First-principles data

## LaYAl2O6 (R32)
HSE06 results
remark: doubtful: it includes the strain energy of another functional's geometry
energy of mixing ΔE_mix (reference states: LaAlO3 and YAlO3, both in space group R-3c): 17.16 meV per atom